harmonic transition-state theory on optB88-vdW//rev-vdW-DF2 run on reaction HN(CH3)2* → N(CH3)2* + H* on Si-terminated tetragonal MoSi2(112) precovered with 2.4 N(CH3)2 per nm², supercell area of 1.24 nm² (remark: the same calculation in rev-vdW-DF2 missed its lab check on clean surfaces' barriers) finished: decadic logarithm of the forward rate coefficient in s⁻¹ at 200 °C = 3.5, decadic logarithm of the forward rate coefficient in s⁻¹ at 300 °C = 5.2, decadic logarithm of the forward rate coefficient in s⁻¹ at 400 °C = 6.4, log10(k_rev/s⁻¹) at 300 °C, per site at unit coverages = 1.4
detailed balance with unit sticking on RPBE//rev-vdW-DF2 run on SiI2 on the Si-terminated C49-TiSi2(021) surface (a < c < b) (remark: the same calculation in rev-vdW-DF2 missed its lab check on binding energies; an adsorbate has partly split; some starts fell apart, so it may be short-lived) finished: log10 k_des(200 °C) in s⁻¹ = 4.2, log10 k_des(300 °C) in s⁻¹ = 6.5, log10 k_des(400 °C) in s⁻¹ = 8.0
ωB97X-D3(BJ) run on gaseous La(SH)⁻, doublet, anion of: (sulfanyl)lanthanum finished: zero-point energy correction = 0.205 eV
PBE0-D3(BJ)//ωB97X-D3(BJ) run on the gas-phase ion-pair formation e⁻ + ZrCl(OH)3 → Zr(OH)3⁺ + Cl⁻ + e⁻ (remark: not checked against measurements) finished: thermochemical reaction threshold ΔE(0 K) = 7.90 eV
PBE0-D3(BJ)//ωB97X-D3(BJ) run on the gas-phase dissociation FeCpEt(CO) → FeEt(CO) + Cp (remark: not checked against measurements; a ground state's spin is unsure) finished: bond dissociation energy (BDE) at 0 K = 2.88 eV
r²SCAN-D4//ωB97X-D3(BJ) run on dissociative electron attachment to gas-phase FeF2(CO) producing FeF2⁻ and CO (remark: not checked against measurements) finished: thermochemical reaction threshold ΔE(0 K) = -0.91 eV
PBE0-D3(BJ) run on gaseous [TaI5]2 finished: magnitude of the dipole moment = 0.00 D, HOMO eigenvalue = -7.10 eV, computed HOMO–LUMO gap = 3.03 eV, E_ZPVE = 18.2 kJ mol⁻¹, standard molar entropy at 298 K = 751 J/(mol K), harmonic vibrational frequency of the most intense IR band = 204 cm-1
LDA on r²SCAN+rVV10 geometries run on Nb_Ga at the 180° (10-10) domain wall in wurtzite GaN, IDB* zigzag wall, q = +2, 99 Å² of wall per defect (remark: not checked against measurements; uncorrected for its images' field, which can attract the wall) finished: defect–domain-wall binding energy (positive = attractive) = 0.203 eV, magnitude of the defect energy difference between the two domains = 0.000 eV
DFT (r2SCAN) run on a-InGaZnO4, In atom (neighbours O at 2.06, 2.08, 2.16, 2.28 and 2.38 Å; H at 2.35 Å; nearest metal Zn at 3.18 Å; 2.35 Å from the defect) at interstitial H (charge 0; as H on metal; nearest metals Zn at 1.7 Å, Zn at 1.8 Å, In at 2.4 Å, Zn at 2.5 Å and In at 3.2 Å) (remark: a learned potential made the glass; this method's Ga and In couplings were 30 to 70% too small in two measured radicals; the isotropic part lacks core polarization; this form is never the stable one in HSE06) finished: isotropic hyperfine parameter a for In-115 = -110 MHz, ¹¹⁵In HFCC (smallest-magnitude principal component) = -107 MHz, intermediate-magnitude principal value of the ¹¹⁵In hyperfine tensor = -111 MHz, largest-magnitude principal value of the ¹¹⁵In hyperfine tensor = -113 MHz
DD-RSH-CAM run on magnesium oxide (MgO), Mg-site Cr finished: shortest Cr–O bond length, q = -1 = 2.25 Å, magnitude of the Cr displacement from its lattice site for defect charge -1 = 0.00 Å
r²SCAN+rVV10 run on La:ZrO2, tetragonal P42/nmc, 6.25% cation-site substitution with 1.56% compensating and 1.56% additional uncompensated O-site vacancies, σ = 0, single SQS configuration, Zr30La2O62 (remark: not checked against measurements) finished: bulk modulus K (VRH) = 172 GPa, VRH shear modulus = 64 GPa
r²SCAN + a Boltzmann size-effect model run on PtCd (space group P4/mmm), (110) top surface, current in that plane and perpendicular to [001], single crystal with fully diffuse surfaces (remark: not checked against measurements; its bulk resistivity comes from a calculation that missed its lab check) finished: ρ_film (5 nm, 295 K) = 11.5 μΩ·cm, ρ_film (10 nm, 295 K) = 8.27 μΩ·cm, ρ_film (20 nm, 295 K) = 6.39 μΩ·cm